DFT results

Compound & System & Functional & Remark & Result \\
\hline
Cl atom elimination from ZnCl(NSi$_{2}$H$_{6}$) upon gas-phase electron capture to leave the Zn(NSi$_{2}$H$_{6}$)⁻ anion & - & B2GP-PLYP-D3(BJ)//ωB97X-D3(BJ) & not checked against measurements & thermochemical threshold energy at 0 K 2.42 eV \\
Na/Sc co-substituted wurtzite ZnO with cation-site fractions of 4.17% Na and 4.17% Sc & no applied stress, one quasirandom Zn$_{44}$Na$_{2}$Sc$_{2}$O$_{48}$ supercell, lowest-energy route found for polarity inversion of 48 f.u., path unconstrained & DFT (PBEsol) & not checked against measurements & switching barrier 55.2 meV per formula unit \\